formula; space group; case; theory; strain energy [meV atom⁻¹]; half-trace of the in-plane stress tensor (compression negative) [GPa]
Ge3 Si1; R3m; +2.4% biaxial strain in the (11-20) plane, other dimensions held; GGA-PBEsol; 14.18; 4.031
Cd1 Mn3 Te4; R3m; +2.4% biaxial strain in the (0001) plane; SevenNet-0 (machine-learned potential); 6.079; 1.282
Ge7Si5; P3m1; +3% biaxial strain in the (10-10) plane; LAK; 22.73; 5.128
Fe1 Mn1 Ni6; P4/mmm; -2.4% biaxial strain in the (001) plane; PET-OMat-S (machine-learned potential); 10.18; -6.473